r2SCAN run on La10Si8O3 (space group P6/mmm) finished: density = 5.65 g/cm³, energy above competing phases = 8 meV/atom, cohesive energy = 5.54 eV/atom, states at Fermi level = 0.50 per eV per atom
r2SCAN run on Al2Rh (space group I4/mmm), (110) facet finished: surface energy = 1.16 J/m²
r2SCAN run on Bi2Co4FeMn3 (space group I4/mmm) finished: net moment = 1.99 μB per atom
r²SCAN+rVV10 run on Cd7MoAs15Se (space group P1) finished: volume = 24.7 Å³ per atom
r2SCAN run on PdH (space group F-43m) finished: shear modulus = 26 GPa, Young's modulus = 75 GPa
r2SCAN run on AuCu (space group I41/amd), (112) facet finished: work function = 4.95 eV
r²SCAN+rVV10 run on Pt9As6Te2 (space group Fm-3m) finished: bulk modulus = 122 GPa
r2SCAN run on Ga4CoTiSi (space group P4/mmm) finished: energy of formation = -0.22 eV per atom